Calculations on the Al_Si–As_Si center in α-quartz O2Si (q = 0) with r²SCAN yield a Bader charge of O (one atom 2.9 Å from the defect's centre) of -1.35 e, a Bader charge of O (one atom 3.2 Å from the defect's centre) of -1.61 e, a Bader charge of Si (one atom 3.4 Å from the defect's centre) of 3.22 e, a Bader charge of Si (one atom 3.5 Å from the defect's centre) of 3.23 e, a Bader charge of Si (one atom 3.8 Å from the defect's centre) of 3.22 e and a Bader charge of Si (one atom 3.9 Å from the defect's centre) of 3.23 e.